Computed values

## c-In2O3, C at the O position, charge +3, spin 1/2, about C1 symmetry, nucleus: In with 5 O at 2.11 to 2.18 Å, 3.32 Å from the atom with the most spin
HSE results
remark: this charge is never the stable one; the isotropic part lacks core polarization
¹¹⁵In HFC tensor principal value closest to zero: 887 MHz
intermediate-magnitude principal value of the ¹¹⁵In hyperfine tensor: 891 MHz
principal ¹¹⁵In hyperfine coupling constant of largest magnitude: 996 MHz